Calculated properties

compound, system, method, remark, shortest bond length Pd-Pd [Å], longest bond length Pd-Pd [Å], bond length Pd-Si (to the adsorbate) [Å]
clean Pd(111) surface, "surface Pd atom (bonded to 9 Pd, and to Si of the adsorbate; level with the adsorbate-free surface's top heavy atom) beside the adsorbed product of the step SiH4 → SiH3* + H*, adsorbed at an areal density of 0.95/nm²", r2SCAN+rVV10, the product may have lower forms, 2.69, 2.90, 2.26